ZrO2 in Pbca; DFT (r2SCAN); single-crystal elastic constant C11: 233 GPa; single-crystal elastic constant C12: 163 GPa; single-crystal elastic constant C13: 112 GPa; single-crystal elastic constant C22: 268 GPa; single-crystal elastic constant C23: 176 GPa; single-crystal elastic constant C33: 262 GPa
TiVMo4 in No. 12; DFT (r2SCAN); perceptual lightness L*: 82; CIE a*: -1; b* coordinate in CIELAB colour space: 1; chroma C*: 1
RhZn3 in Pm-3m; DFT (r2SCAN); reflectivity (450 nm): 32 %; reflectivity (550 nm): 40 %; reflectivity (633 nm): 62 %; reflectivity (650 nm): 65 %
InNbS2 in No. 194; DFT (r2SCAN); plasma energy: 2.39 eV; Fermi-surface rms average of v_F: 3.38 ×10⁵ m/s; ρλ: 33.1 ×10⁻¹⁶ Ω m²; lowest Drude plasma frequency: 2.01 eV; maximum plasma energy ħω_p: 2.56 eV; product of bulk resistivity and mean free path (ρ_0λ) along the optimal axis: 27.8 ×10⁻¹⁶ Ω m²
YIrGaAl4 in No. 123; DFT (r2SCAN); plasma energy: 4.64 eV; Fermi-surface rms average of v_F: 8.20 ×10⁵ m/s; ρλ: 19.5 ×10⁻¹⁶ Ω m²; lowest Drude plasma frequency: 3.26 eV; maximum plasma energy ħω_p: 5.19 eV; product of bulk resistivity and mean free path (ρ_0λ) along the optimal axis: 15.6 ×10⁻¹⁶ Ω m²
MoPd5Au4 in No. 123; DFT (r2SCAN); cell volume per atom: 15.9 A^3/atom
La3GeI3 in No. 214; r2SCAN+rVV10; single-crystal elastic constant C11: 86.6 GPa; single-crystal elastic constant C12: 8.8 GPa; single-crystal elastic constant C44: 12.1 GPa
Ni4RhCu4 in No. 139; DFT (r2SCAN); real part of the dielectric function at 633 nm: -13; imaginary dielectric function ε_2(633 nm): 17
ZrPd3In2 in No. 123; DFT (r2SCAN); plasma energy: 4.64 eV; Fermi-surface rms average of v_F: 7.51 ×10⁵ m/s; ρλ: 17.8 ×10⁻¹⁶ Ω m²; lowest Drude plasma frequency: 2.69 eV; maximum plasma energy ħω_p: 5.36 eV; product of bulk resistivity and mean free path (ρ_0λ) along the optimal axis: 13.4 ×10⁻¹⁶ Ω m²
ScTiCoRh in No. 99; DFT (r2SCAN); reflectivity (450 nm): 49 %; reflectivity (550 nm): 46 %; reflectivity (633 nm): 46 %; reflectivity (650 nm): 46 %
Li4GeSiO6 in No. 5; DFT (r2SCAN); m_e* along b: 0.58 m₀; electron effective mass at 10° from the a axis: 0.59 m₀; conduction-band effective mass at 10° from the normal to the (001) plane: 0.97 m₀
Ba2Pd2SbAs in No. 187; r2SCAN+rVV10; electronic DOS at the Fermi energy: 0.68 per eV per atom